compound; symmetry; case; functional; remark; result
sp²-bonded a-BN with one extra La atom; -; mean over cells' lowest sites; HSE06 on r²SCAN geometries; "not checked against measurements; the glass is a bond-switching model; a charge between them is left out, as it didn't stay on the guest"; (+3/+1) level relative to the valence band maximum 0.81 eV
an adatom of Cu on free-standing monolayer 1T-SnS2; -; -; dielectric-dependent range-separated hybrid r²SCAN; "depends on the cell's size; such values missed their lab check"; "(0/-1) level relative to the valence band maximum 3.03 eV; (0/-1) level's depth below the conduction band minimum 0.56 eV; absolute (0/-1) transition level (vacuum level = 0) -5.00 eV"
wurtzite BeO; -; Ru_i center; r²SCAN with HSE06 band edges; "a lower state may be missing; less sure for a partly filled d or f shell; an unsure finite-size correction; the host's gap may be too narrow"; "(+3/+2) level relative to the valence band maximum 1.84 eV; (+3/+2) level's depth below the conduction band minimum 7.72 eV; (+2/+1) level relative to the valence band maximum 5.38 eV; (+2/+1) level's depth below the conduction band minimum 4.19 eV; (-2/-4) level relative to the valence band maximum 8.65 eV; (-2/-4) level's depth below the conduction band minimum 0.92 eV"
monoclinic HfO2; P21/c; N_O center, on the O site with 3 Hf neighbours at a mean 2.08 Å, net spin 0 μB at charge +3 and 1 μB at charge +2, in a metastable form at charge +2; HISS; "one charge is never the lowest (negative U); this method missed its lab check"; "(+3/+2) level relative to the valence band maximum 1.89 eV; (+3/+2) level's depth below the conduction band minimum 4.69 eV"
extra Ga atom in organosilicate glass (SiCOH) with CH2 as a quarter of its bridges; -; mean over cells' lowest sites; HSE06 on r²SCAN geometries; "not checked against measurements; the glass is a bond-switching model"; "(+3/+1) level relative to the valence band maximum 0.29 eV; (+1/0) level relative to the valence band maximum 4.25 eV"
diamond (C); -; Fe_i center; G₀W₀@r²SCAN + r²SCAN relaxation energies; "a lower state may be missing; less sure for a partly filled d or f shell; a charge may not be stable; an unsure finite-size correction; the host's gap may be too narrow; not converged with the cell's size; not checked against measurements"; (+2/+1) level relative to the valence band maximum 0.39 eV
in-layer Ti interstitial defect in free-standing ML 1T-PtSe2; -; -; rev-vdW-DF2; such values missed their lab check; "(0/-1) level relative to the valence band maximum 1.53 eV; (0/-1) level's depth below the conduction band minimum -0.22 eV; absolute (0/-1) transition level (vacuum level = 0) -4.33 eV"
cubic O3Sc2; Ia-3; Cr_i center; G₀W₀@r²SCAN + r²SCAN relaxation energies; "a lower state may be missing; less sure for a partly filled d or f shell; the host's gap may be too narrow; not converged with the cell's size; not checked against measurements"; (+1/0) level relative to the valence band maximum 4.88 eV
α-quartz O2Si; -; B_Si-Cu_i complex, in its lowest form at each charge; HSE06 hybrid DFT; not checked against measurements; "(+1/0) level relative to the valence band maximum 2.73 eV; pressure coefficient of ε(+1/0) − EV 36 meV/GPa; pressure coefficient of the energy separation from the (+1/0) level up to the CBM 69 meV/GPa"
3C-CSi; -; Pd_Si center; r²SCAN with HSE06 band edges; less sure for a partly filled d or f shell; "(+2/+1) level relative to the valence band maximum 0.74 eV; (+2/+1) level's depth below the conduction band minimum 1.49 eV; (+1/0) level relative to the valence band maximum 1.23 eV; (+1/0) level's depth below the conduction band minimum 1.00 eV; (0/-1) level relative to the valence band maximum 1.75 eV; (0/-1) level's depth below the conduction band minimum 0.47 eV"
zinc-blende GeSi; -; Ag_i center; DD-RSH-CAM; "a lower state may be missing; a less sure level; may be too deep; less sure for a partly filled d or f shell; this method missed its lab check"; "(+1/0) level relative to the valence band maximum 0.96 eV; (+1/0) level's depth below the conduction band minimum 0.04 eV"
HfO4Zr; P21; C_i center, an ordered alloy; HSE06 hybrid DFT; "a lower state may be missing; a charge may not be stable; the host's gap may be too narrow; this method missed its lab check"; "(+2/+1) level relative to the valence band maximum 3.36 eV; (+2/+1) level's depth below the conduction band minimum 2.39 eV; (+1/0) level relative to the valence band maximum 3.43 eV; (+1/0) level's depth below the conduction band minimum 2.32 eV; (0/-1) level relative to the valence band maximum 3.55 eV; (0/-1) level's depth below the conduction band minimum 2.20 eV"